| Formula | Space group | Functional | Lowest optical phonon at the zone centre (negative if imaginary) [cm⁻¹] |
|---|---|---|---|
| Au8Ag3 | C2/m | EAM (force field) | 40.00 |
| rhombohedral W<sub>3</sub>Mo<sub>3</sub>Al<sub>2</sub> | R32 | DFT-PBEsol | 133.4 |
| cubic MgPd<sub>2</sub>Cu | Fm-3m | EAM (force field) | 131.4 |
| trigonal Fe<sub>5</sub>Si | P-3m1 | MACE-MPA-0 (machine-learned potential) | 173.3 |
| monoclinic WMoS<sub>2</sub>Te<sub>2</sub> | P2/m | rVV10 | 21.90 |
| tetragonal In<sub>5</sub>PAs<sub>2</sub>Sb<sub>2</sub> | I-4m2 | PET-OMat-S (machine-learned potential) | 34.11 |
| HgZn4STe4 | R3m | PET-OMat-S (machine-learned potential) | 17.99 |
| CaCu4Zn2 | I4/mmm | DFT-PBEsol | 97.81 |
| tetragonal MoPt<sub>4</sub> | I4/m | DFT-PBEsol | 118.8 |
| SrPd4Bi2 | P42/mnm | PET-OMat-S (machine-learned potential) | 35.20 |
| orthorhombic YNiAl<sub>2</sub> | Cmmm | MACE-MPA-0 (machine-learned potential) | 89.20 |
| orthorhombic SrLaIr<sub>2</sub>Ge<sub>4</sub> | Amm2 | PET-OMAD-S (machine-learned potential) | 24.81 |